Calculated properties

Ca2Al3 (Fdd2) by TASK => density of states within about 0.2 eV of the Fermi level 0.418 states/eV per atom
V2Nb3Ta2C7 (R3m), Ge substituting for C (site 6 of 7), 4.76% Ge by r2SCAN+SOC => density of states within about 0.4 eV of the Fermi level 0.422 states/eV per atom
Ag2ZnBr4 (silver zinc bromide) (P-42m) by GGA-PBEsol => bulk modulus 16 GPa
Li5AgI6 (lithium silver iodide) (P31m) by GGA-PBEsol => mean electron effective mass 0.33 m_e
intermetallic BaSrZn2Sn2 (P-3m1) by r2SCAN+SOC => density of states within about 0.2 eV of the Fermi level 0.194 states/eV per atom
Ba3SeO6 (R-3), Sr substituting for Ba (6-fold site), 1 in 9 by mBEEF => substitution energy -0.6 eV
K2BeGeCl6 (R3) by GGA-PBEsol => elastic constant C44 3.95 GPa, Poisson's ratio (Hill average) 0.327, longitudinal speed of sound in a polycrystal 2.413 km/s, transverse speed of sound in a polycrystal 1.222 km/s, elastic Debye temperature 132.2 K
Mg5Pt3 (I4/mcm) by GGA-PBEsol => volume 17 Å³/atom